Calculated properties

Q: What does PBEsol on HSE06 geometries give for a complex of a Mn-for-Ga substitution and a Ga vacancy defect ($\mathrm{Mn_{Ga}}$–$\mathrm{Vac_{Ga}}$) in wurtzite gallium nitride (charge -2, spin 3/2, about Cs symmetry, nucleus: Ga with 4 N at 1.94 to 1.95 Å, 3.2 Å from the atom with the most spin, mean of 2 alike, the lower in isotropic coupling's size of 2 such) (remark: may be spin-contaminated; the isotropic part lacks core polarization)?
A: The isotropic hf interaction constant a of ⁶⁹Ga is 16.0 MHz and the axial hyperfine coupling constant b of ⁶⁹Ga (with A∥ = a + 2b) is 1.05 MHz.

Q: What does r2SCAN on HSE06 geometries give for a complex of a Ca-for-Ga substitution and a Li-for-Ga substitution ($\mathrm{Ca_{Ga}}$–$\mathrm{Li_{Ga}}$) in β-gallium(III) oxide [C2/m] (charge -2, spin 1/2, on the Ga site with 4 O at a mean 1.84 Å and the Ga site with 6 O at a mean 2.00 Å, about C1 symmetry, nucleus: Ga with 6 O at 1.84 to 2.12 Å, 4.14 Å from the atom with the most spin) (remark: the isotropic part lacks core polarization; in a test radical the isotropic part was over 25% off the all-electron value)?
A: The isotropic hf interaction constant a of ⁶⁹Ga is -12.3 MHz and the axial hyperfine coupling constant b of ⁶⁹Ga (with A∥ = a + 2b) is 0.85 MHz.